rev-vdW-DF2 gives an ordered monolayer of the phosphonic acid C7H9O3P (R-PO(OH)2 → RPO3H* + ½ H2, R = benzyl) on pristine Rh(111) (molecules packed at 4.02 per nm², 2 to a cell) (remark: this kind of calculation missed its lab check) a monolayer thickness (top atom of the uncoated surface to top atom of the molecules, excluding H) of 7.8 angstrom.
rev-vdW-DF2 gives an ordered monolayer of the phosphonic acid C7H9O3P (R-PO(OH)2 → RPO3H* + ½ H2, R = benzyl) on pristine Pt(111) (molecules packed at 3.75 per nm², 1 to a cell) (remark: this kind of calculation missed its lab check; includes a rearrangement of the surface) a monolayer thickness (top atom of the uncoated surface to top atom of the molecules, excluding H) of 7.2 angstrom.
rev-vdW-DF2 gives an ordered monolayer of the sulfonic acid C12H26O3S (R-SO3H → RSO3* + ½ H2, R = dodecyl) on pristine Ag(111) (molecules packed at 3.97 per nm², 2 to a cell) (remark: this kind of calculation missed its lab check) a monolayer thickness (top atom of the uncoated surface to top atom of the molecules, excluding H) of 14.0 angstrom.
rev-vdW-DF2 gives an ordered monolayer of the alcohol C18H38O (R-OH → RO* + H*, R = octadecyl, H* on a surface anion) on adsorbate-free rutile-type TiO$_2$(110) (molecules packed at 2.61 per nm², 1 to a cell) (remark: this kind of calculation missed its lab check; sensitive to the slab's thickness) a monolayer thickness (top atom of the uncoated surface to top atom of the molecules, excluding H) of 11.3 angstrom.